Calculated properties

MnCoB (Pmma); r²SCAN; B0 236 GPa